Calculated properties

At the DFT (r2SCAN) level, the (10-14) facet of RhBO3 (R-3c) shows a surface energy of 1.40 J/m². According to DFT (r2SCAN), the (11-20) surface of NaTaO3 (R3c) has a surface energy of 1.42 J/m².